Computed values

We ran GGA-PBEsol on half-Heusler GeNiZr (+3% biaxial strain in the (001) plane, other dimensions held) and found that its lowest Γ-point phonon frequency excluding acoustic modes (imaginary reported as negative) is 187.1 cm-1.
We ran r²SCAN on ordered Y3Al0.5Ga0.5N (space group No. 225) (+6.75% shear strain between [110] and [001]) and found that its lowest Γ-point phonon frequency excluding acoustic modes (imaginary reported as negative) is 39.42 cm-1.
When OSn4 (space group No. 221) is calculated with MACE-MPA-0 (machine-learned potential), the lowest Γ-point phonon frequency excluding acoustic modes (imaginary reported as negative) is -157.5 cm-1.
We ran GGA-PBEsol on NbCu2 (space group Immm) and found that its lowest Γ-point phonon frequency excluding acoustic modes (imaginary reported as negative) is 126.4 cm-1.
When HfCoGe2 (space group P4/nmm) is calculated with GGA-PBEsol, the lowest Γ-point phonon frequency excluding acoustic modes (imaginary reported as negative) is 97.14 cm-1.
We ran GGA-PBEsol on MnBeZn2O4 (space group I-42m) (-1.6% uniaxial strain along [110]) and found that its lowest Γ-point phonon frequency excluding acoustic modes (imaginary reported as negative) is 130.5 cm-1.
We ran r²SCAN on AsBaLuO6Sr (space group No. 216) and found that its lowest Γ-point phonon frequency excluding acoustic modes (imaginary reported as negative) is 70.96 cm-1, its orientationally averaged electronic relative permittivity ε_r,∞ is 4.043, its isotropically averaged refractive index n(λ → ∞) is 2.011 and its n_e − n_o is 0.000.
We ran r²SCAN on Ba4ClFN2 (space group No. 166) and found that its lowest Γ-point phonon frequency excluding acoustic modes (imaginary reported as negative) is 27.09 cm-1.
When Ge2HgPdY (space group No. 119) (on the lattice of YPdZnGe2) is calculated with MACE-MPA-0 (machine-learned potential), the lowest Γ-point phonon frequency excluding acoustic modes (imaginary reported as negative) is 48.46 cm-1.
When BePPb2Sb3Zn (space group No. 1) is calculated with PET-OMat-S (machine-learned potential), the lowest Γ-point phonon frequency excluding acoustic modes (imaginary reported as negative) is 44.62 cm-1.
When CoNiSi2Zr (space group No. 119) (+2% uniaxial strain along [001]) is calculated with GGA-PBEsol, the lowest Γ-point phonon frequency excluding acoustic modes (imaginary reported as negative) is 174.8 cm-1.
We ran r²SCAN on chalcopyrite AgSe2Tl and found that its lowest Γ-point phonon frequency excluding acoustic modes (imaginary reported as negative) is 23.92 cm-1.